Calculated properties

formula; case; theory; remark; result
amorphous InGaZnO4 (cooled at 3 K/ps); O atom (neighbours Ga at 1.84 Å (which has 4 O), Ga at 1.87 Å (4 O), Zn at 1.97 Å (4 O)), defect-free, quenched sample 4, 1 eV broadening, energy scale calibrated to ZnO's measured peak; LAK with a full core hole on r2SCAN geometries; "such values missed their lab check; a learned potential made the glass"; "O K-edge XANES onset energy at σ = 0.25 Mb 532.59 eV; center of mass of the O K-edge XAS spectrum between 528 and 548 eV 538.57 eV; O K-edge NEXAFS peak energy (sole peak) 535.4 eV"
polar dissociation of an isolated HfCl(NH2) molecule to Hf(NH2)⁺ and Cl⁻ by electron impact; -; PBE0-D3(BJ)//ωB97X-D3(BJ); "not checked against measurements; the spin-orbit correction may lower a closed shell slightly too much"; thermochemical threshold at 0 K 7.93 eV